| compound | symmetry | case | method | theoretical band gap [eV] |
|---|---|---|---|---|
| FeLa$_2$KO$_6$ | #148 | - | HSE06 | 2.6 |
| rhombohedral Hg₅SSeTe₃ | R3m | -1% uniaxial strain along [0001] | r²SCAN | 0.0 |
| Al$_2$Ca$_3$S$_6$ | #146 | - | HSE12s | 3.3 |
| Zn$_2$CdMgS$_4$ | #8 | - | DD-RSH-CAM | 3.8 |
| Cu$_4$AgTi | #216 | strained +4.5% in shear between [001] and [110] | r²SCAN | 0.0 |
| RbAg2AuS2 | C2/m | - | DD-RSH-CAM+SOC | 3.2 |
| LaNaTe$_2$ | #166 | - | MS0 | 1.8 |
| Cd$_2$Pb$_4$S$_3$Se$_3$ | #12 | - | HSE12s+SOC | 0.8 |
| AlFe$_2$Si$_2$ | #164 | - | HSE06 | 0.0 |
| AlHg$_2$CuTe$_4$ | #82 | - | GW (G0W0 from HSE06) | 1.0 |
| AlGa$_2$In$_2$As$_5$ | #119 | - | HISS | 1.5 |
| SnNbTi$_2$ | #225 | - | HSE06 | 0.0 |
| Hf$_2$Te$_2$Se$_5$S$_3$ | #1 | - | HSE06+D3(BJ) | 1.2 |
| NbF$_4$ | #14 | keeping the VF$_4$ lattice | HSE06 | 0.0 |
| PbSi7 | R3 | - | MS-PBEl | 0.0 |
| VPt2Ni2 | C2/m | - | HSE06 | 0.0 |
| Mg2AlNbO6 | Fm-3m | - | DD-RSH-CAM | 4.0 |
| SrBa$_5$O$_2$Se$_4$ | #12 | - | HSE06 | 2.8 |
| LiHfIrSn | F-43m | - | HSE06 | 2.3 |
| Hg$_4$Cd$_2$STe$_5$ | #156 | +0.5% strain applied along the [1-100] axis | HSE06 | 0.0 |
| CdY$_4$La | #123 | - | PBEsol | 0.0 |
| ScLiSSe | #9 | - | PBEsol | 2.3 |
| Al$_2$ZnO$_4$ spinel | - | under biaxial strain of -1.5% in the (001) plane | SCAN | 4.8 |
| SO$_2$ | #19 | - | B3LYP | 4.5 |